| formula | symmetry | functional | result |
|---|---|---|---|
| MgV2O5 (magnesium vanadium oxide) | Cmcm | HSE06 | calculated energy gap 3.8 eV |
| Mn3Co3Al2 intermetallic | Pn-3m | r²SCAN | V/N 12 Å3/atom |